{"formula": "rock-salt TiN", "sg": "Fm-3m", "case": "(001) surface, 12.7 Å film", "measured": "TiN (Fm-3m): work function 3.9 eV (device electrode)", "xc": "DFT-r2SCAN", "work function [eV]": 2.83}
{"formula": "monoclinic NbW3Se2Te6", "sg": "Pm", "case": "nanosheet, 2-layer", "xc": "PBE+D3(BJ)", "remark": "doubtful", "work function [eV]": 4.38}
{"formula": "hexagonal Hg2Na", "sg": "P6/mmm", "case": "(10-11) slab, thickness t = 10.7 Å", "xc": "DFT-PBE", "work function [eV]": 3.33}
{"formula": "orthorhombic CoVSi", "sg": "Pnma", "case": "(100) slab, thickness t = 8.9 Å", "xc": "WC", "work function [eV]": 4.70}
{"formula": "L10 FeNi", "case": "(110) slab, thickness t = 7.1 Å", "xc": "DFT-PBE", "work function [eV]": 4.56}
{"formula": "monoclinic VHf2C3", "sg": "C2/m", "case": "(100) slab, thickness t = 6.8 Å", "xc": "DFT-PBE", "work function [eV]": 3.88}
{"formula": "rhombohedral MnNi", "sg": "R-3m", "case": "(10-10) slab, thickness t = 3.5 Å", "xc": "DFT-PBEsol", "remark": "doubtful", "work function [eV]": 4.72}
{"formula": "RhSi", "sg": "P21/c", "case": "(010) surface, 4.6 Å film", "xc": "DFT (LDA)", "work function [eV]": 5.04}